DFT results

[PBEsol] TlInSeI6 [I-4]: lowest optical phonon at the zone centre (negative if imaginary) = 12.32 cm⁻¹
[PBEsol] MgTaN2 [R-3m] (remark: without LO-TO splitting): highest zone-center phonon frequency = 688 cm-1
[r2SCAN] AlNiRuNb [#216]: lowest optical phonon at the zone centre (negative if imaginary) = 138.2 cm⁻¹
[rVV10] TiMoSe2Te2 [#10]: bulk modulus = 38 GPa
[AM05] NbVC2 [#166]: density of states within about 0.2 eV of the Fermi level = 0.427 states/eV per atom, mean Fermi velocity = 4.923 10⁵ m/s
[HSE06+D3(BJ)] sulfuric anhydride (SO3) [#14], strained +4.5% in shear between [001] and [010] (remark: without LO-TO splitting): highest zone-center phonon frequency = 1564 cm-1
[optB88-vdW] Sn4Ni [#139], biaxial ε∥ = -1.2%, (001) plane: density of states within about 0.2 eV of the Fermi level = 0.484 states/eV per atom, mean in-plane stress, positive in tension = -1.757 GPa
[HSE06] CdCu4 [I4/m]: density of states within about 0.2 eV of the Fermi level = 0.230 states/eV per atom
[PET-OMat-S (machine-learned potential)] Zn3S2Te [#119]: volume = 23.1 Å³/atom
[r2SCAN] CdBa2H6 [#164]: volume = 14.6 Å³/atom
[HSE06] Ti2Si3C5 [#156]: computed band gap = 1.95 eV
[HISS] ScGd3O [#221], biaxial ε∥ = -2.4%, (001) plane (remark: not the ground state): density of states within about 0.2 eV of the Fermi level = 0.408 states/eV per atom, spin polarisation near the Fermi level = 29.62 %, largest spin moment on one atom = 7.311 μB, energy relative to the unstrained cell = 9.979 meV/atom, mean in-plane stress, positive in tension = -2.846 GPa